DFT results

TaPt2S6 (C2/m) / r²SCAN+D3(BJ) / ρ_calc 7.262 g/cc / mean nearest-neighbor separation 2.400 Å / a-axis length 18.02 Å / lattice parameter b 3.521 Å / unit cell dimension c 5.504 Å / lattice parameter β (conventional cell) 90.35 degrees
Sr2Br3I (P-6m2) / PET-OMAD-S+D3(BJ) (machine-learned potential) / formation energy per atom -2.1 eV/atom
platinum palladium nickel germanide (PtPd2NiGe4) (Pm, #6) / PET-OMat-S (machine-learned potential) / V/N 16 A^3/atom
In2AlAsSb2 (P3m1, #156) / GGA-PBE / ρ_calc 4.974 g/cc / mean nearest-neighbor separation 2.673 Å / a-axis length 4.494 Å / unit cell dimension c 10.97 Å / ⟨dNN⟩ (Al site, 4-fold coordination) 2.669 Å
WS2, sheet / PBEsol+SOC / VBM depth below vacuum 5.5 eV
Ba3Ti2PbO9 (Amm2) / CHGNet 0.3.0 (machine-learned potential) / V/N 14 A^3/atom
Zr2Ti2CN3 (R3m, #160) / PET-OMAD-S (machine-learned potential) / Voigt–Reuss–Hill shear modulus 148.7 GPa / Hill Young's modulus EH 369.2 GPa / second-order elastic constant C11 426.1 GPa / second-order elastic constant C12 130.5 GPa / second-order elastic constant C13 159.3 GPa / second-order elastic constant C33 394.3 GPa
ordered Si0.5Ge0.5 (P-3m1, #164), +2.4% biaxial strain in the (0001) plane, other dimensions held / GGA-PBEsol / E(ε) − E(0) 15.18 meV/atom / half-trace of the in-plane stress tensor (compression negative) 4.425 GPa
HfTi2SiO8 (Pm) / r²SCAN / CBM effective mass 1.23 m_e
SnSi3 (P-4m2), +0.75% uniaxial strain along [110] / revPBE / lowest zone-center optical phonon frequency (negative if imaginary) 101.5 1/cm
IrAgCuAl9 (P4mm), +2.25% biaxial strain in the (001) plane / GGA-PBEsol / a-axis length 4.020 Å / unit cell dimension c 11.54 Å / ρ_calc 5.403 g/cc / mean nearest-neighbor separation 2.747 Å / minimum first-shell distance around Ag 2.842 Å / largest Ag–ligand distance in the first coordination shell 2.899 Å
PdCd3 intermetallic (Pm-3m, #221) / GGA-PBEsol / D(E) averaged from about 0.2 eV below to about 0.2 eV above EF 0.305 states/eV per atom / average band velocity magnitude at EF 12.19 10⁵ m/s